Calculated properties

Q: What does r2SCAN give for the hexagonal GaNi3Nb2(10-13) surface [P63/mmc, hexagonal]?
A: The specific surface energy is 2.4 J m⁻².